LaIr$_2$In$_9$ in P6/mmm by vdW-DF-cx (remark: doubtful: it includes the strain energy of another functional's geometry) → heat of formation -0.13 eV per atom
Ru$_2$CoAl$_3$ in Cmmm by DFT-PBEsol → heat of formation -0.61 eV per atom
Sc$_4$In$_4$Te$_7$Se in R3m by DFT-r2SCAN (remark: doubtful: it includes the strain energy of another functional's geometry) → heat of formation -1.02 eV per atom
Sn$_9$Si$_7$ in P3m1 by SevenNet-l3i5 (machine-learned potential) → heat of formation 0.18 eV per atom
SnPSe in Immm by PET-OMat-S (machine-learned potential) → heat of formation 0.02 eV per atom
V$_2$CoNi$_2$Si$_4$ in P3m1 by SCAN (remark: doubtful: it includes the strain energy of another functional's geometry) → heat of formation -0.22 eV per atom
H$_8$TiAs$_2$F$_6$ in P$\bar{3}$m1 by SG4 (remark: doubtful: it includes the strain energy of another functional's geometry) → heat of formation -1.22 eV per atom
Ti$_2$Fe$_7$ in Fmmm by PET-OMat-S (machine-learned potential) → heat of formation -0.16 eV per atom
Pt$_5$Ni$_3$ in I$\bar{4}$m2 by MACE-MPA-0 (machine-learned potential) → heat of formation -0.06 eV per atom
Cs$_2$Na$_2$HfSe$_4$ in C222 by DFT-PBEsol → heat of formation -1.23 eV per atom
Pb$_3$ZnTaNbO$_9$ in P3m1 by DFT-PBEsol → heat of formation -2.03 eV per atom
AsSbSeTe2 in R3m by SCAN+rVV10 → heat of formation -0.07 eV per atom
Rh$_3$P$_2$ in P$\bar{4}$m2 by r²SCAN+rVV10 → heat of formation -0.76 eV per atom
ZrPdGe4 in P2/m by DFT-PBEsol → heat of formation -0.17 eV per atom
Au$_2$CdGeSe$_2$Te$_2$ in Fmm2 by PET-OMAD-S (machine-learned potential) → heat of formation -0.09 eV per atom
carbon diselenide in R$\bar{3}$c by optB86b-vdW (remark: doubtful: it includes the strain energy of another functional's geometry) → heat of formation 0.74 eV per atom